Calculated properties

r2SCAN+rVV10 run on cubic CaF₂ (110) deposited on orthorhombic KO (110) finished: work of separation (WoS) = 0.784 J/m2, minimum atom–atom distance between film and substrate = 2.23 Å, interfacial dipole shift = 0.407 eV